Calculated properties

B2 CuPd, Cr at the Cu position, 1 in every 16 substituted
functional: r2SCAN+rVV10
remark: doubtful
density of states within about 0.4 eV of the Fermi energy: 0.667 states/eV per atom

trigonal Pd2LaBaSb2 (#164), neutral Ba-on-La antisite, 24-atom simulation cell
functional: DFT-HSE06
remark: doubtful
density of states within about 0.4 eV of the Fermi energy: 0.300 states/eV per atom

LaCuRuGe2 (F222)
functional: r2SCAN+rVV10
density of states within about 0.4 eV of the Fermi energy: 0.720 states/eV per atom

hexagonal In2RhY6 (#189), neutral Y-site vacancy (14-fold site), 27-atom simulation cell
functional: DFT-r2SCAN
density of states within about 0.4 eV of the Fermi energy: 1.081 states/eV per atom

tetragonal AgRhMg5 (#123), Ru at the Rh position, 1 in every 4 substituted
functional: DFT-HSE06
density of states within about 0.4 eV of the Fermi energy: 0.337 states/eV per atom

HfZrAg (P4/nmm), Pb substituting for Ag, 1 in 8
functional: DFT-HSE06
density of states within about 0.4 eV of the Fermi energy: 0.709 states/eV per atom

cubic InNiPdMg (#216)
functional: DFT-PBEsol
density of states within about 0.4 eV of the Fermi energy: 0.500 states/eV per atom
VRH shear modulus G: 33.41 GPa
VRH Young's modulus: 91.96 GPa
elastic tensor component C11: 135.2 GPa
elastic tensor component C12: 117.8 GPa
elastic tensor component C44: 74.64 GPa

trigonal Co2YP2 (#164), neutral Co-site vacancy, 30-atom simulation cell
functional: MS2
density of states within about 0.4 eV of the Fermi energy: 0.665 states/eV per atom

NiB (Cmcm), Sb substituting for Ni, 1 in 12
functional: DFT-HSE06
density of states within about 0.4 eV of the Fermi energy: 0.280 states/eV per atom

trigonal PbAlLaGe (#156)
functional: HSEsol
density of states within about 0.4 eV of the Fermi energy: 0.377 states/eV per atom
highest Gamma-point phonon wavenumber of the calculated cell: 294.1 1/cm

hexagonal CuPdCa2P2 (#187)
functional: mBEEF
density of states within about 0.4 eV of the Fermi energy: 0.293 states/eV per atom

rhombohedral W7Mo2Nb12Hf7C21 (#146), two solute atoms far from each other
functional: DFT (LDA)
density of states within about 0.4 eV of the Fermi energy: 0.338 states/eV per atom

tetragonal Ir5Cr (#123), Ni at the Ir position (site 2 of 3), 1 in every 45 substituted
functional: DFT-HSE06
density of states within about 0.4 eV of the Fermi energy: 0.667 states/eV per atom

Ta3W4N7 (P-6m2), C substituting for N (site 4 of 4), 14.3% C
functional: DFT-HSE06
density of states within about 0.4 eV of the Fermi energy: 0.274 states/eV per atom

trigonal Ir3Sc3Ge2Si (#157), neutral Ir-site vacancy, 27-atom simulation cell
functional: rMS-RPBEl
density of states within about 0.4 eV of the Fermi energy: 0.401 states/eV per atom

Nb2PdTe6, Ir at the Nb position in a sheet, 1 in every 6 substituted
functional: r2SCAN+SOC
density of states within about 0.4 eV of the Fermi energy: 0.294 states/eV per atom

orthorhombic Al6Ni5Pt (#65), neutral interstitial C, 36-atom simulation cell
functional: MS-PBEl
density of states within about 0.4 eV of the Fermi energy: 0.362 states/eV per atom

tetragonal AgSc3Mg4 (#123), Ti at the Sc position (14-fold site), 1 in every 12 substituted
functional: AM05
density of states within about 0.4 eV of the Fermi energy: 0.887 states/eV per atom
spin polarization around the Fermi energy: -0.59 %
total spin moment per cell: 0.354 μ_B
maximum spin magnetic moment on a single atom: 0.909 μ_B

SrPd3CuB (P6/mmm)
functional: DFT (LDA)
density of states within about 0.4 eV of the Fermi energy: 0.292 states/eV per atom

monoclinic Co3Zr2Si5 (#15)
functional: DFT-PBEsol
density of states within about 0.4 eV of the Fermi energy: 0.359 states/eV per atom
spin polarization around the Fermi energy: -1.96 %
maximum spin magnetic moment on a single atom: 0.276 μ_B

tetragonal In2Hf (#123), neutral interstitial C, 24-atom simulation cell
functional: r2SCAN+D3(BJ)
density of states within about 0.4 eV of the Fermi energy: 0.553 states/eV per atom

ThSi2-type YSi2 (I41/amd), Sb substituting for Si, 1 in 36
functional: vdW-DF-cx
density of states within about 0.4 eV of the Fermi energy: 0.417 states/eV per atom

hexagonal SnCrO2 (#194)
functional: DFT (LDA)
remark: doubtful
density of states within about 0.4 eV of the Fermi energy: 0.227 states/eV per atom

hexagonal BiInTi4N2 (#187)
functional: HISS
density of states within about 0.4 eV of the Fermi energy: 0.446 states/eV per atom

orthorhombic BiSn5Sb4 (#69), In at the Sn position (next to 1 Bi and 5 Sb), 1 in every 15 substituted
functional: SG4
density of states within about 0.4 eV of the Fermi energy: 0.521 states/eV per atom

Nb3Al5 (P4/mmm)
functional: DFT (LDA)
density of states within about 0.4 eV of the Fermi energy: 0.459 states/eV per atom

trigonal NbHfCN (#156), Mo at the Hf position (next to 6 N), with 12.5% molybdenum
functional: DFT-r2SCAN
density of states within about 0.4 eV of the Fermi energy: 0.330 states/eV per atom

orthorhombic Ag7Ni (#69)
functional: DFT-r2SCAN
density of states within about 0.4 eV of the Fermi energy: 0.401 states/eV per atom

Sr3Al2SnGe (Imm2)
functional: r2SCAN+rVV10
density of states within about 0.4 eV of the Fermi energy: 0.283 states/eV per atom

tetragonal W2Nb5 (#139)
functional: DFT-PBEsol
density of states within about 0.4 eV of the Fermi energy: 0.946 states/eV per atom

orthorhombic TiTa2C3 (#47)
functional: DFT-HSE06
density of states within about 0.4 eV of the Fermi energy: 0.244 states/eV per atom

Ti2RuZn (P4/mmm), neutral H interstitial, 32-atom cell
functional: WC
density of states within about 0.4 eV of the Fermi energy: 0.580 states/eV per atom